Calculated properties

Crystal & Space group & System & Theory & Magnetization M [μB per atom] & measured \\
\hline
hexagonal perovskite RbNiCl$_{3}$ & - & - & DFT (PBE) & 0.4 & - \\
tetragonal TiTaO$_{4}$ & No. 119 & (100) facet, 5.9 Å thick & DFT (PBE) & 0.0 & - \\
hexagonal Mn$_{3}$Sn & No. 194 & - & DFT-LDA & 1.3 & - \\
Ni & - & (111) film, about 12 Å thick, with Pd for the outermost Ni & DFT (PBEsol) & 0.5 & - \\
Co & Fm-3m & - & r2SCAN meta-GGA & 1.9 & saturation moment per atom = 1.7 μB (fcc, approximate value) \\
triclinic Na$_{4}$CuPdF$_{8}$ & No. 2 & - & vdW-DF-C09 & 0.1 & - \\
tetragonal CoPdNi & No. 107 & (100) facet, 5.3 Å thick & DFT (PBE) & 1.0 & - \\
CrIBr2 & - & sheet & r2SCAN meta-GGA & 0.8 & - \\